DFT results

LAK on r2SCAN geometries gives an O vacancy holding two H (charge +1; as two H on metals; the missing O was bonded to 2 Ga and 1 Zn; nearest metals Ga at 2.0 Å, Zn at 2.0 Å, Ga at 2.4 Å, Zn at 3.1 Å and Ga at 3.2 Å) in amorphous Ga-Zn-O with Ga:Zn = 1:1 (remark: not checked against measurements; a learned potential made the glass; the structure isn't a minimum in HSE06; this form is never the stable one in HSE06) a standard deviation of the complete electron paramagnetic resonance line shape from hyperfine coupling to indium, gallium and hydrogen nuclei of 14.0 mT, a root-mean-square width of the entire electron spin resonance spectrum arising from indium, gallium and hydrogen hyperfine interactions (neglecting the nucleus that broadens it most) of 8.9 mT and a normalized participation ratio of the spin density (~160-atom cell) of 0.049.

HSE06 on r2SCAN geometries gives an O vacancy (charge +1; the missing O was bonded to 1 Ga and 3 Zn; nearest metals Zn at 1.8 Å, Zn at 1.9 Å, Zn at 2.6 Å, Ga at 3.0 Å and In at 3.4 Å) in a-InGaZnO₄ (remark: not checked against measurements; a learned potential made the glass; this form is never the stable one in HSE06) a standard deviation of the complete electron paramagnetic resonance line shape from hyperfine coupling to indium, gallium and hydrogen nuclei of 9.2 mT, a root-mean-square width of the entire electron spin resonance spectrum arising from indium, gallium and hydrogen hyperfine interactions (neglecting the nucleus that broadens it most) of 7.4 mT and a normalized participation ratio of the spin density (~170-atom cell) of 0.042.

LAK on r2SCAN geometries gives an O vacancy (charge +1; the missing O was bonded to 2 Ga and 2 Zn; nearest metals Ga at 2.2 Å, Ga at 2.3 Å, Zn at 2.4 Å, Zn at 2.6 Å and Ga at 3.5 Å) in amorphous Ga-Zn-O with Ga:Zn = 2:1 (remark: not checked against measurements; a learned potential made the glass; this form is never the stable one in HSE06) a standard deviation of the complete electron paramagnetic resonance line shape from hyperfine coupling to indium, gallium and hydrogen nuclei of 90.0 mT, a root-mean-square width of the entire electron spin resonance spectrum arising from indium, gallium and hydrogen hyperfine interactions (neglecting the nucleus that broadens it most) of 2.5 mT and a normalized participation ratio of the spin density (~170-atom cell) of 0.034.

HSE06 on r2SCAN geometries predicts that an O vacancy (charge +1; the missing O was bonded to 1 In, 1 Ga and 2 Zn; nearest metals Ga at 1.6 Å, In at 2.1 Å, Zn at 2.2 Å, Zn at 2.9 Å and Zn at 2.9 Å) in amorphous oxide with a metal composition of In:Ga:Zn = 5:1:6 (remark: not checked against measurements; a learned potential made the glass; it may ionize in a larger cell; this form is never the stable one in HSE06) has a standard deviation of the complete electron paramagnetic resonance line shape from hyperfine coupling to indium, gallium and hydrogen nuclei of 155.3 mT, a root-mean-square width of the entire electron spin resonance spectrum arising from indium, gallium and hydrogen hyperfine interactions (neglecting the nucleus that broadens it most) of 31.1 mT and a normalized participation ratio of the spin density (~160-atom cell) of 0.057.

r²SCAN predicts that an O vacancy holding one H (charge 0; with one electron trapped on metals) in amorphous oxide with a metal composition of In:Ga:Zn = 2:1:3 (remark: not checked against measurements; a learned potential made the glass; such forms are almost never the stable ones; most sites may ionize in a larger cell) has a σ of the entire EPR pattern (In, Ga and H hfs), avg. of 6 sites of 254.7 mT, a standard deviation σ of the entire electron paramagnetic resonance spectrum due to indium, gallium and hydrogen hyperfine splittings, smallest of 6 sites of 65.3 mT, an rms width of the whole ESR spectrum from In, Ga and H hyperfine splittings (largest of 6 sites) of 519.3 mT and a 1σ variation in the total rms hyperfine broadening of the ESR spectrum by In, Ga and H nuclei over 6 sites of 155.4 mT.

HSE06 on r2SCAN geometries predicts that interstitial H (charge 0; as H on metal; nearest metals In at 2.4 Å, Zn at 2.7 Å, Zn at 2.8 Å, Zn at 3.0 Å and In at 3.1 Å) in amorphous oxide with a metal composition of In:Ga:Zn = 3:1:2 (remark: not checked against measurements; a learned potential made the glass; the structure isn't a minimum in HSE06; this form is never the stable one in HSE06) has a standard deviation of the complete electron paramagnetic resonance line shape from hyperfine coupling to indium, gallium and hydrogen nuclei of 30.8 mT, a root-mean-square width of the entire electron spin resonance spectrum arising from indium, gallium and hydrogen hyperfine interactions (neglecting the nucleus that broadens it most) of 19.9 mT and a normalized participation ratio of the spin density (~170-atom cell) of 0.016.

LAK on r2SCAN geometries gives an O vacancy (charge +1) in amorphous Ga-Zn-O with Ga:Zn = 1:5 (remark: not checked against measurements; a learned potential made the glass; such forms are almost never the stable ones; some sites may ionize in a larger cell; some sites aren't minima in HSE06) a σ of the entire EPR pattern (In, Ga and H hfs), avg. of 30 sites of 30.1 mT, a standard deviation σ of the entire electron paramagnetic resonance spectrum due to indium, gallium and hydrogen hyperfine splittings, smallest of 30 sites of 0.2 mT, an rms width of the whole ESR spectrum from In, Ga and H hyperfine splittings (largest of 30 sites) of 83.9 mT and a 1σ variation in the total rms hyperfine broadening of the ESR spectrum by In, Ga and H nuclei over 30 sites of 30.6 mT.

LAK on r2SCAN geometries gives an O vacancy (charge +1; the missing O was bonded to 1 Ga and 3 Zn; nearest metals Zn at 1.7 Å, Zn at 1.7 Å, Zn at 2.5 Å, Ga at 2.8 Å and Zn at 3.1 Å) in amorphous oxide with a metal composition of In:Ga:Zn = 1:3:6 (remark: not checked against measurements; a learned potential made the glass; this form is never the stable one in HSE06) a standard deviation of the complete electron paramagnetic resonance line shape from hyperfine coupling to indium, gallium and hydrogen nuclei of 4.1 mT, a root-mean-square width of the entire electron spin resonance spectrum arising from indium, gallium and hydrogen hyperfine interactions (neglecting the nucleus that broadens it most) of 3.6 mT and a normalized participation ratio of the spin density (~150-atom cell) of 0.052.

HSE06 on r2SCAN geometries predicts that interstitial H (charge 0; as H on metal; nearest metals In at 1.9 Å, Ga at 2.0 Å, Zn at 2.4 Å, In at 3.5 Å and Zn at 3.6 Å) in amorphous In-Ga-Zn oxide (In:Ga:Zn = 3:1:1) (remark: not checked against measurements; a learned potential made the glass; the structure isn't a minimum in HSE06; this form is never the stable one in HSE06) has a standard deviation of the complete electron paramagnetic resonance line shape from hyperfine coupling to indium, gallium and hydrogen nuclei of 37.3 mT, a root-mean-square width of the entire electron spin resonance spectrum arising from indium, gallium and hydrogen hyperfine interactions (neglecting the nucleus that broadens it most) of 13.8 mT and a normalized participation ratio of the spin density (~170-atom cell) of 0.023.

HSE06 on r2SCAN geometries gives an O vacancy holding two H (charge +1; as H2; the missing O was bonded to 2 In, 1 Ga and 1 Zn; nearest metals Zn at 2.3 Å, In at 2.3 Å, In at 2.5 Å, Ga at 2.5 Å and In at 3.3 Å) in amorphous oxide with a metal composition of In:Ga:Zn = 1:2:1 (remark: not checked against measurements; a learned potential made the glass; this form is never the stable one in HSE06) a standard deviation of the complete electron paramagnetic resonance line shape from hyperfine coupling to indium, gallium and hydrogen nuclei of 152.0 mT, a root-mean-square width of the entire electron spin resonance spectrum arising from indium, gallium and hydrogen hyperfine interactions (neglecting the nucleus that broadens it most) of 44.2 mT and a normalized participation ratio of the spin density (~170-atom cell) of 0.068.

LAK on r2SCAN geometries predicts that interstitial H (charge 0; as H on metal; nearest metals Zn at 1.8 Å, Ga at 2.7 Å, Zn at 2.9 Å, In at 2.9 Å and In at 3.2 Å) in amorphous In-Ga-Zn oxide (In:Ga:Zn = 1:1:2) (remark: not checked against measurements; a learned potential made the glass; the structure isn't a minimum in HSE06; this form is never the stable one in HSE06) has a standard deviation of the complete electron paramagnetic resonance line shape from hyperfine coupling to indium, gallium and hydrogen nuclei of 20.0 mT, a root-mean-square width of the entire electron spin resonance spectrum arising from indium, gallium and hydrogen hyperfine interactions (neglecting the nucleus that broadens it most) of 5.1 mT and a normalized participation ratio of the spin density (~160-atom cell) of 0.030.

LAK on r2SCAN geometries gives an O vacancy (charge +1; the missing O was bonded to 1 In and 2 Zn; nearest metals Zn at 1.9 Å, In at 2.0 Å, Zn at 2.9 Å, Zn at 3.3 Å and Zn at 3.4 Å) in amorphous In-Zn oxide (In:Zn = 1:2) (remark: not checked against measurements; a learned potential made the glass; it may ionize in a larger cell; this form is never the stable one in HSE06) a standard deviation of the complete electron paramagnetic resonance line shape from hyperfine coupling to indium, gallium and hydrogen nuclei of 254.5 mT, a root-mean-square width of the entire electron spin resonance spectrum arising from indium, gallium and hydrogen hyperfine interactions (neglecting the nucleus that broadens it most) of 7.0 mT and a normalized participation ratio of the spin density (~160-atom cell) of 0.060.